NO adsorbed on Mo(110), with half a layer of O in threefold hollows (2×1) (coverage 0.89 per nm², intact) was studied in rev-vdW-DF2 (remark: a bond of the surface opens), where its length of the shortest adsorbate-to-surface N-Mo bond equals 2.01 Å.